DFT results

r2SCAN ΔSCF on r2SCAN+rVV10 geometries gives a Zn atom (bonded to 2 Cl) of gaseous zinc dichloride (ZnCl2) (isolated molecular species) (remark: its lab check passed, but lacked some of these elements; its calibration, in a metal, may not carry over) a Zn 2p3/2 core ionization energy (vacuum-level reference, calibrated using one measured peak) of 1030.74 eV. HSE06 on r2SCAN geometries gives an O atom (bonded to 3 Ga; 3.67 Å from the defect) at an O vacancy holding one H (charge -1; as H on metal; the missing O was bonded to 3 Ga; nearest metals Ga at 1.8 Å, Ga at 1.9 Å, Ga at 2.4 Å, Ga at 3.3 Å and Ga at 3.6 Å) in Ga₂O₃ (amorphous) (remark: such values missed their lab check; a learned potential made the glass; metals trap two of the electrons, and in HSE06 such forms are almost never as stable as charge +1) a ¹⁷O quadrupolar coupling constant C_Q of 4.24 MHz. r2SCAN+rVV10 predicts that the reaction Ru(dmbd)(CO)3 → C9H9O3Ru* + H* (dissociative adsorption; dmbd = 2,3-dimethylbutadiene) on Pt(111), with a quarter layer of O in fcc hollows (2×2) (1.07 nm² cell) (remark: this method missed its lab check on barriers; a higher saddle may lie on the way; its electronic state is in doubt) has a barrier height referenced to the adsorbed state of 1.39 eV, a relative energy of the transition state (zero = separated reactants) of -0.34 eV, a reverse reaction barrier of 0.37 eV and an energetic span of the reaction path (largest rise from any state to a later one) of 1.39 eV. r2SCAN (VASP) predicts that Ir on Ag's site at the intrinsic stacking fault on (111) in Ag in Fm-3m (remark: not checked against measurements) has a segregation energy at the site closest to the fault plane (negative = bound) of 0.043 eV and a segregation energy at the lowest-energy site near the fault (negative = bound) of 0.000 eV. r2SCAN+rVV10 predicts that calcium- and silicon-codoped wurtzite GaN, with 8.33% and 8.33% of cation sites occupied, respectively ((0001) epitaxial film, +2% biaxial strain, alloy modeled by one Ga₄₀Ca₄Si₄N₄₈ SQS) has an effective number of nearest neighbors of N of 3.6 and a mean bond distance of N to its bonded neighbours of 1.944 Å. ωB97X-D3(BJ) predicts that the gas-phase reaction RhCl(CO)₂ + N₂H₄ → Rh(NH₂NH)(CO)₂ + HCl has a ΔS_r(T = 298 K, P = 1 bar) of -28.9 J/(mol K) and a zero-point vibrational energy contribution to the heat of reaction of -8.9 kJ/mol. r2SCAN-D4//ωB97X-D3(BJ) gives the gas-phase dissociative electron attachment e⁻ + HfEtCl3 → HfCl3 + C2H5⁻ (remark: not checked against measurements) a thermochemical threshold at 0 K of 3.41 eV. ωB97M-V//r2SCAN+rVV10 predicts that V(NMe2)4 adsorbed on α-cristobalite SiO2(101) with 4.9 single silanols per nm² (coverage 0.61 per nm², reacted: VC8H26N4 (with H2 from the surface, on O)) (remark: the same calculation in r2SCAN+rVV10 missed its lab check; other products may be lower) has a reactive adsorption energy from the gas (negative if exothermic) of -2.11 eV. r2SCAN+rVV10 gives the reaction MoOF4 → MoOF3* + F* at a full inhibitor layer of aniline (bound by aniline → C6H6N* + ½ H2; 4.5 per nm²) on clean TiN(100) surface (surface cell area 1.78 nm²) (remark: not checked against measurements; the inhibitors move aside, over an unknown barrier; the top may be a constrained point on the way into the layer) a ΔE_TS (vs. separated reactants) of 0.35 eV and an inhibitor-induced shift in transition-state energy (inhibited minus uninhibited surface, each at its best site) of 4.41 eV. ωB97M-V//PBE0-D3(BJ) predicts that the gas-phase reaction ZnH(NEtMe) → ZnH2 + MeN=CHMe (remark: not checked against measurements) has a ΔH_298K for the reaction of 88.8 kJ/mol, a free energy change ΔG for the reaction at 298 K, 1 bar of 47 kJ/mol, a free energy change ΔG for the reaction at 500 K, 1 bar of 18 kJ/mol and a free energy change ΔG for the reaction at 700 K, 1 bar of -11 kJ/mol. r²SCAN gives an O atom (neighbours Ga at 1.87 Å (which has 4 O), Zn at 2.00 Å (5 O), Zn at 2.00 Å (3 O), Ga at 2.33 Å (5 O); H at 2.22 Å; 2.22 Å from the defect) at an O vacancy holding one H (charge -1; as H on metal; the missing O was bonded to 2 Ga and 1 Zn; nearest metals Ga at 1.3 Å, Ga at 2.0 Å, Zn at 2.1 Å, Ga at 3.1 Å and Ga at 3.3 Å) in amorphous Ga-Zn oxide (Ga:Zn = 2:1) (remark: not checked against measurements; a learned potential made the glass; metals trap two of the electrons, and in HSE06 such forms are almost never as stable as charge +1; without the cell's charged background, about 0.2 eV higher per unit of positive charge; with the core hole its sign may differ) an initial-state contribution to the O 1s binding energy shift from the average over O atoms in the defect-free film of -0.15 eV and an initial-state O 1s core-level binding energy shift relative to the same atom in the defect-free structure of -0.57 eV. r2SCAN + Landauer transport gives Ta at the Σ9 symmetric tilt GB in bcc Mo with boundary plane (221) and tilt axis [11̄0] (Mo-site substitution, solute areal density 1.12 nm⁻²) (remark: this method missed its lab check on pure metals' clean boundaries; may not be converged) an added area-specific resistance vs. the undoped boundary of -0.079 fΩ m², a Sharvin-corrected specific resistance of 0.815 fΩ m², an average reflection probability R of 49.4 % and an areal Landauer conductance of 0.6058 ×10¹⁵ S/m². rev-vdW-DF2 predicts that acac* + CH₃OH* → Hacac* + CH₃O* on Co(0001) (Hacac: acetylacetone (enol), acac: acetylacetonate) (remark: not checked against measurements) has a Δ_rE for separately adsorbed species of -0.11 eV. ωB97M-V//ωB97X-D3(BJ) gives the splitting of IBr(g) into atomic iodine and atomic bromine (remark: not checked against measurements) a D_0 of 1.60 eV. CCSD(T)//ωB97X-D3(BJ) predicts that gaseous MnBr2 (name: manganese dibromide) (remark: not checked against measurements) has an IP_vert of 10.39 eV, an adiabatic IP of 10.42 eV, a VEA of 1.42 eV, an adiabatic electron affinity E_ea of 1.44 eV and a vertical detachment energy (VDE) of the anion of 1.46 eV. r2SCAN+rVV10 gives polar orthorhombic (Pca21) Hf₀.₅Zr₀.₅O₂ with Ba on 3.12% of the cation sites and compensating vacancies on 1.56% of the O sites (stress-free, single Zr₁₆Hf₁₅BaO₆₃ special quasirandom structure, collective polarization reversal through the nonpolar tetragonal intermediate) a V_TS per cation of 34.03 Å^3 and a computed band gap (at the transition state) of 4.25 eV. DD-PBE0 on HSE06 geometries gives phosphorus at the silicon position adjacent to interstitial hydrogen (P_Si–Hᵢ) in Si₂N₂O in Cmc2₁ (charge -1, spin 1/2, about C1 symmetry, nucleus: Si with 1 O at 1.62 Å and 3 N at 1.73 to 1.74 Å, 3.11 Å from the atom with the most spin) (remark: this charge is never the stable one) a site spin magnetisation (Voronoi-cell integration) of 0.006 electrons. r2SCAN ΔSCF gives an In atom (neighbours O at 2.04, 2.10, 2.23, 2.29, 2.33 and 2.63 Å; nearest metal Ga at 2.92 Å; 3.8 Å from the defect) at an O vacancy (charge +2; the missing O was bonded to 1 In, 1 Ga and 1 Zn; nearest metals Ga at 1.7 Å, Zn at 2.4 Å, In at 2.9 Å, Zn at 3.1 Å and In at 3.6 Å) in a-InGaZnO₄ model prepared by cooling at 270 K/ps (remark: not checked against measurements; a learned potential made the glass; the structure isn't a minimum in HSE06; without the cell's charged background, about 0.2 eV higher per unit of positive charge) an In 3d binding energy relative to the average for indium in the defect-free film of 0.33 eV. r2SCAN with semicore states predicts that an In atom (bonded to 6 O at 2.12 to 2.31 Å) in amorphous oxide with a metal composition of In:Ga:Zn = 2:1:3 (quenched structure 2, no defects) (remark: such values missed their lab check, which had only other elements; a learned potential made the glass; the sign means little, as η is near 1) has a ¹¹⁵In NQCC (C_Q) of -164 MHz. r2SCAN-D4//ωB97X-D3(BJ) predicts that gaseous Ru(MeCp)⁻ (triplet, anion of: (methylcyclopentadienyl)ruthenium) (remark: a ground state's spin is unsure) has a relative electronic energy of the quintet state (triplet = 0) of 0.04 eV. ωB97M-V/SMD//B3LYP-D4 gives H₃PO₄-induced Si–Si bond breaking in the water-solvated silicon model cluster SiH₃-SiH₃ (microsolvated by 3 additional H2O, c(etchant) = 1 mol/L, direct path without an adduct) (remark: this method missed its lab check) a gas-phase ΔE_el part of the activation Gibbs energy at 25 °C of 56.0 kJ/mol, a continuum solvation contribution to the Gibbs energy of activation at 25 °C of 27.5 kJ/mol, a zero-point component ΔE_ZPE of the Gibbs activation energy at 25 °C of -1.3 kJ/mol, a thermal enthalpy contribution to the Gibbs free energy of activation at 25 °C of -2.1 kJ/mol and a −TΔ‡S (25 °C) of 52.3 kJ/mol. GGA-PBEsol gives randomly placed interstitial N atoms in ScAl₃ in Pm3̄m (12.0 defects per 100 lattice sites) a mass per unit volume of 3.16 g/cc and a volumetric strain with respect to the ideal crystal with an equal number of sites (error bar of at least 0.5 percentage points) of 3.0 %. RPBE//PBE0-D3(BJ) gives the gas-phase reaction SiI3CH2CHCH2 → CH2CHCH2 + SiI3 (remark: not checked against measurements) a ΔH_298K of reaction of 210.9 kJ/mol. RPBE//r2SCAN+rVV10 gives a rearranged form of amorphous Al2O3 with F, after adsorbing 5.4 HF per nm² (1.11 nm² cell) (remark: a rebuilt layer, which a real surface needn't reach; one patch of a glass that a learned potential made) a change in the vacuum level from the unmodified surface, with potentials aligned deep in the slab of -0.78 eV.